Calculations on HgHfF6 (R-3) with r²SCAN0 yield a computed band gap of 7.0 eV. With r²SCAN+rVV10, we obtain for LaTeCl (P4/nmm) a volume of 28 Å³ per atom. Calculations on RaBa2Sb2 (Pnma) with HSE06 yield a computed least direct gap of 0.84 eV. With r²SCAN, we obtain for CsBeNbO4 (P63) a volume of 18 Å³ per atom. With r²SCAN, we obtain for perovskite PbRuO3 (Pnma) a density of 9.56 g/cm³, an energy above competing phases of 101 meV/atom, a cohesive energy of 4.66 eV/atom and a states at Fermi level of 0.27 per eV per atom. With AFQMC on cohesion (with the RPA's size correction), we obtain for AlSbO4 (I4_1md) a cohesive energy by AFQMC of 5.23 eV per atom and a share of the cohesive energy that comes from correlation of 42 %. With r²SCAN, we obtain for NdIrSi3 (I4mm) a formation energy of -0.9 eV per atom. With r²SCAN+rVV10, we obtain for Ca3Fe2O5Br2 (I4mm) a density of 3.96 g/cm³, an energy above competing phases of 99 meV/atom and a cohesive energy of 5.14 eV/atom. Calculations on BiCd2VO6 (Cmc2_1) with r²SCAN yield a volume of 14 Å³ per atom. Calculations on BaTaWO6 (F-43m) with r²SCAN yield a computed band gap of 0.0 eV. With r²SCAN, we obtain for Ca2PI (R-3m) a formation energy of -1.6 eV per atom. With r²SCAN, we obtain for Ca2AgZn2P3 (P63/mmc) a formation energy of -0.8 eV per atom. With r²SCAN, we obtain for Ca2PF (P2_1/c) a magnetic moment of 0.0 μB per atom. Calculations on Li7Ag5Se6 (P-4m2) with r²SCAN yield a formation energy of -0.9 eV per atom. Calculations on MnTcF6 (P2/c) with r²SCAN yield a largest atomic moment of 4.01 μB, a magnetisation of 0.00 T and a lead of parallel spins over the best other order of -66 meV per magnetic atom. With HSE06+D3, we obtain for rock-salt CoO (Fm-3m) a magnetic moment of 1.5 μB per atom. Calculations on TaWCN (Pmm2) with r²SCAN yield a formation energy of -0.7 eV per atom. With PBE, we obtain for Ce2Ir5B2 (R-3m) a magnetic moment of 0.0 μB per atom. Calculations on BaCdO2 (Pnma) with r²SCAN+rVV10 yield a formation energy of -2.1 eV per atom. Calculations on LuRh3Tl2 (P-3m1) with r²SCAN yield a magnetic moment of 0.0 μB per atom. Calculations on KLa5Bi4Te2 (P-3m1) with optB86b-vdW yield a density of 6.88 g/cm³, an energy above competing phases of 3 meV/atom and a states at Fermi level of 0.06 per eV per atom. With G₀W₀@r²SCAN, we obtain for Mg2TiO4 (P4_122) (start: r²SCAN) a least direct gap by G0W0 from r2SCAN of 6.08 eV and an excess of the least direct gap over the band gap by G0W0 from r2SCAN of 0.00 eV. In the lab, Li2WO4 (R-3) shows a formation enthalpy of -1603 kJ/mol. Calculations on Li2WO4 (I-42d) with r²SCAN yield a formation energy of -2.4 eV per atom. Calculations on TiNiAl2 (Cmcm) with r²SCAN yield a shear modulus of 75 GPa and a Young's modulus of 191 GPa.